Calculated properties

Hf₄C₃O in Cmmm, no. 65
functional: HSE
calculated bandgap energy: 0.0 eV

ZnInGaSe₃Te in P1, no. 1, ε = +2.4% along [100], all other strain components zero
functional: HSE
calculated bandgap energy: 1.9 eV

Al₅GaP₅As in Pmm2, no. 25
functional: HSE
calculated bandgap energy: 2.1 eV

AgPd₅AlGa in I4mm, no. 107
functional: SCAN
calculated bandgap energy: 0.0 eV

BaY₂N₂ in I4/mmm, no. 139
functional: HSE
calculated bandgap energy: 0.2 eV

SnVF₅ in Immm, no. 71, ferromagnetic (001) sheets with alternating magnetization
functional: HSE
calculated bandgap energy: 2.6 eV

V₄Pd₅Pt₃ in C2, no. 5
functional: GGA-PBEsol
calculated bandgap energy: 0.0 eV

KNp2Te6 in Immm
functional: WC
calculated bandgap energy: 0.0 eV

MnIr₃ in Pm3̄m, no. 221
functional: PBEsol+SOC
calculated bandgap energy: 0.0 eV

RaAs₂O₆ in P3̄1m, no. 162, ε = +2.4% along [11̄00], all other strain components zero
functional: B1WC
calculated bandgap energy: 4.7 eV

Ge2STe3 in P-3m1, on the lattice of Hf2STe3
functional: sX-LDA
calculated bandgap energy: 0.0 eV

Mn2Fe3Co2 in Cm, +3.6% shear strain between [010] and [001]
functional: HSE12
calculated bandgap energy: 0.0 eV

Mn₂CrB₆ in P6/mmm, no. 191
functional: PBEsol+DMFT
calculated bandgap energy: 0.0 eV

KBaP in F4̄3m, no. 216, +2.4% equibiaxial strain in (110)
functional: GW (G0W0@r²SCAN)
calculated bandgap energy: 1.9 eV

Na2SeO4 in Cmcm, -0.75% uniaxial strain along [010]
functional: GLLB-SC
calculated bandgap energy: 6.9 eV

C2H10N2O5 in P21212
functional: r²SCAN+D4
calculated bandgap energy: 3.8 eV

ZrSc₂Pt₃Hg₃ in Amm2, no. 38, fixed ZrSc₂Pt₃Zn₃ cell
functional: r²SCAN
calculated bandgap energy: 0.0 eV

Zr₃NbIn₂C₂ in P3m1, no. 156
functional: HSE12
calculated bandgap energy: 0.0 eV

NbAl₃CN₃ in P3m1, no. 156
functional: TPSS
calculated bandgap energy: 0.0 eV

MgZnSe₂ in P3m1, no. 156, under uniaxial strain of +3% in the [0001] direction
functional: HSE06@PBE
calculated bandgap energy: 2.5 eV

Al₇PAs₆ in R3m, no. 160, +2% equibiaxial strain in (0001)
functional: LDA
calculated bandgap energy: 1.4 eV

TiMnIrRu in P4₂/mmc, no. 131
functional: MS1
calculated bandgap energy: 0.0 eV

FeB in P-6m2, -0.75% uniaxial strain along [1-100]
functional: r²SCAN
calculated bandgap energy: 0.0 eV
experiment: unstrained FeB (Pnma): band gap 0 eV (a metal, no gap)

C₆Cl₂N₂S₄ in P2₁/c, no. 14
functional: HSE06+D3(BJ)
calculated bandgap energy: 1.3 eV

cadmium orthogermanate in I4/mmm, no. 139
functional: GGA-PBEsol
remark: doubtful: two programs disagree under PBEsol
calculated bandgap energy: 0.7 eV
experiment: Cd2GeO4 (amorphous): optical gap 3.4 eV

PdNiAu₆ in I4/mmm, no. 139
functional: AM05
calculated bandgap energy: 0.0 eV

PbSi₆CGe₆ in Cm, no. 8
functional: TASK
calculated bandgap energy: 0.0 eV

IrSn in P2₁/c, no. 14
functional: vdW-DF2
calculated bandgap energy: 0.0 eV

Cr₂Ru in Fd3̄m, no. 227
functional: optB88-vdW
calculated bandgap energy: 0.0 eV

Ti₅VFe₆ in Immm, no. 71
functional: r²SCAN
remark: doubtful
calculated bandgap energy: 0.0 eV

CuCo₇ in P6̄m2, no. 187
functional: r²SCAN
calculated bandgap energy: 0.0 eV

C18H12N2Se2 in P-1
functional: HISS
remark: doubtful: the result may owe much to the strain of another method's geometry
calculated bandgap energy: 0.0 eV